Simulation summary

With r2SCAN on HSE06 geometries, we obtain for a F–Sr defect pair (F_O–Sr_Hf) in monoclinic hafnium dioxide in #14 (charge 0, spin 1/2, on the O site with 3 Hf at a mean 2.08 Å, about C1 symmetry, nucleus: Hf with 7 O at 2.03 to 2.27 Å, 3.91 Å from the atom with the most spin) (remark: this charge is never the stable one; the isotropic part lacks core polarization) an isotropic ¹⁷⁷Hf hyperfine coupling a of 5.71 MHz and an axial ¹⁷⁷Hf hyperfine coupling b (A∥ = a + 2b) of 3.50 MHz.